r²SCAN gives Mg3In13 (P4/mmm) a formation energy per atom of -0.05 eV/atom.